Computed values

rev-vdW-DF2 gives CH2CO adsorbed on the Ir(111) surface precovered with 7.8 × 10^14 CO/cm² (supercell area of 1.03 nm²) (remark: the layer rearranges into a higher form than its reference, and a lower one may exist) a shortest adsorbate-to-substrate C–Ir bond distance of 2.07 Å, an adsorbate C–H bond length of 1.10 Å, a d(C–C) in the adsorbate of 1.49 Å and an adsorbate C–O bond length of 1.21 Å.